Calculated properties

DFT (PBE) run on B2 NiAl (Pm-3m) finished: DOS near EF (about ±0.2 eV) = 0.423 states/eV per atom, Fermi velocity averaged over the Fermi surface = 6.949 10⁵ m/s
PW91 run on CeRhIn5 intermetallic (P4/mmm), under biaxial strain of -3.6% in the (001) plane finished: DOS near EF (about ±0.2 eV) = 1.097 states/eV per atom, DOS spin polarization near EF = 45.25 %, max. atomic spin moment ms = 0.521 μ_B; vs lab value: unstrained CeRhIn5 (P4/mmm): ordered moment = 0.8 μB (for Ce, incommensurate helix, moments in a-b plane)
r2SCAN meta-GGA run on hafnium telluride HfTe2 (P-3m1) finished: DOS near EF (about ±0.2 eV) = 0.225 states/eV per atom, Fermi velocity averaged over the Fermi surface = 4.697 10⁵ m/s
DFT-LDA run on NbAl2 intermetallic (I4/mmm) finished: DOS near EF (about ±0.2 eV) = 0.738 states/eV per atom, Fermi velocity averaged over the Fermi surface = 4.382 10⁵ m/s
DFT-LDA run on PtNi5 (P2/m) finished: DOS near EF (about ±0.2 eV) = 1.751 states/eV per atom, DOS spin polarization near EF = -74.47 %, max. atomic spin moment ms = 0.740 μ_B
WC run on osbornite (TiN), uniaxial [001] strain of -2% finished: DOS near EF (about ±0.2 eV) = 0.414 states/eV per atom, Fermi velocity averaged over the Fermi surface = 7.149 10⁵ m/s
LDA (VWN) run on TiTaSe4 (P-3m1) finished: DOS near EF (about ±0.2 eV) = 0.478 states/eV per atom
DFT (PBEsol) run on CaF2-type NiSi2, at 3 GPa finished: DOS near EF (about ±0.2 eV) = 0.296 states/eV per atom, Fermi velocity averaged over the Fermi surface = 6.530 10⁵ m/s
LAK run on ZrTaCSi (R3m), at 6 GPa finished: DOS near EF (about ±0.2 eV) = 0.565 states/eV per atom, Fermi velocity averaged over the Fermi surface = 4.656 10⁵ m/s
SCAN run on Li3Na (Fm-3m) finished: DOS near EF (about ±0.2 eV) = 0.439 states/eV per atom, Fermi velocity averaged over the Fermi surface = 8.863 10⁵ m/s
DFT (PBEsol) run on hexagonal MoP, under biaxial strain of +2.4% in the (0001) plane finished: DOS near EF (about ±0.2 eV) = 0.452 states/eV per atom, Fermi velocity averaged over the Fermi surface = 5.562 10⁵ m/s, ΔE vs. the undeformed cell = 19.14 meV/atom, avg. in-plane stress (+ = tension) = 8.788 GPa
DFT (PBEsol) run on MoW intermetallic (Cmmm), at the lattice parameters of TiW finished: DOS near EF (about ±0.2 eV) = 0.532 states/eV per atom, Fermi velocity averaged over the Fermi surface = 7.624 10⁵ m/s
DFT (PBE) run on CoPtAl6 intermetallic (P-6m2) finished: DOS near EF (about ±0.2 eV) = 0.379 states/eV per atom
r2SCAN meta-GGA run on Zr2SiGe (Pmn21), -3% equibiaxial strain in (001), other strain components zero finished: DOS near EF (about ±0.2 eV) = 0.233 states/eV per atom
DFT (PBEsol) run on Mn2CoNi intermetallic (P4/mmm) finished: DOS near EF (about ±0.2 eV) = 0.861 states/eV per atom, Fermi velocity averaged over the Fermi surface = 2.557 10⁵ m/s, DOS spin polarization near EF = 40.51 %, max. atomic spin moment ms = 3.173 μ_B
DFT (PBE) run on zirconium tungsten carbide ZrWC2 (P-6m2), under biaxial strain of -1% in the (0001) plane finished: DOS near EF (about ±0.2 eV) = 0.652 states/eV per atom, Fermi velocity averaged over the Fermi surface = 3.101 10⁵ m/s, ΔE vs. the undeformed cell = 4.510 meV/atom, avg. in-plane stress (+ = tension) = -6.189 GPa
DFT (PBEsol) run on LiPtGa2 (Fm-3m) finished: DOS near EF (about ±0.2 eV) = 0.224 states/eV per atom, Fermi velocity averaged over the Fermi surface = 10.75 10⁵ m/s, direction-averaged Drude plasma frequency = 7.154 eV, direction-averaged ρλ = 11.00 10⁻¹⁶ Ω m²
DFT (PBEsol) run on Ba2BiTaO6 (P4/mmm) finished: DOS near EF (about ±0.2 eV) = 0.104 states/eV per atom
DFT (PBE) run on bismuth ruthenium oxide BiRuO3 (R3c) finished: DOS near EF (about ±0.2 eV) = 0.622 states/eV per atom
r2SCAN+SOC run on scandium telluride ScTe (Fm-3m), at the lattice parameters of ScSe finished: DOS near EF (about ±0.2 eV) = 0.519 states/eV per atom, Fermi velocity averaged over the Fermi surface = 7.305 10⁵ m/s
DFT (PBE) run on silver iron phosphide AgFeP (P-62m) finished: DOS near EF (about ±0.2 eV) = 0.924 states/eV per atom, DOS spin polarization near EF = -38.48 %, max. atomic spin moment ms = 2.645 μ_B
vdW-DF-C09 run on Ag3Cu3Sn2 (Pm) finished: DOS near EF (about ±0.2 eV) = 0.232 states/eV per atom
r2SCAN meta-GGA run on ZrNbCN (P4/mmm) finished: DOS near EF (about ±0.2 eV) = 0.357 states/eV per atom, Fermi velocity averaged over the Fermi surface = 8.158 10⁵ m/s
TPSS run on Ge3SiC2 (P3m1) finished: DOS near EF (about ±0.2 eV) = 0.272 states/eV per atom
DFT (PBEsol) run on zirconium titanium carbide ZrTiC2 (Pmmn) finished: DOS near EF (about ±0.2 eV) = 0.151 states/eV per atom
r2SCAN meta-GGA run on platinum cobalt iridium silicide Pt2CoIrSi4 (Pm) finished: DOS near EF (about ±0.2 eV) = 0.170 states/eV per atom
r2SCAN+rVV10 run on Ti2VPtAl4 intermetallic (Pmmm), at 4 GPa (remark: doubtful) finished: DOS near EF (about ±0.2 eV) = 0.458 states/eV per atom, DOS spin polarization near EF = 52.08 %, max. atomic spin moment ms = 1.190 μ_B
PBEsol+SOC run on Sn3Ge2C (P3m1), under biaxial strain of -2.4% in the (0001) plane finished: DOS near EF (about ±0.2 eV) = 0.296 states/eV per atom
DFT (PBE) run on chromium iron cobalt silicide CrFeCoSi (F-43m), at 20 GPa finished: DOS near EF (about ±0.2 eV) = 0.879 states/eV per atom, Fermi velocity averaged over the Fermi surface = 1.733 10⁵ m/s, DOS spin polarization near EF = 9.93 %, max. atomic spin moment ms = 2.072 μ_B
DFT (PBE) run on WRuCuAl intermetallic (Pmmm), at 7.5 GPa finished: DOS near EF (about ±0.2 eV) = 0.469 states/eV per atom, Fermi velocity averaged over the Fermi surface = 5.101 10⁵ m/s
DFT (PBEsol) run on SnGe (Imm2), +3.6% uniaxial strain along [010], other dimensions held finished: DOS near EF (about ±0.2 eV) = 0.113 states/eV per atom, ΔE vs. the undeformed cell = 9.615 meV/atom, uniaxial stress (+ tensile, − compressive) = 3.005 GPa
DFT (PBEsol) run on NiAgAl2 intermetallic (R3m), under biaxial strain of +1.5% in the (0001) plane finished: DOS near EF (about ±0.2 eV) = 0.491 states/eV per atom, Fermi velocity averaged over the Fermi surface = 5.314 10⁵ m/s, avg. in-plane stress (+ = tension) = 2.832 GPa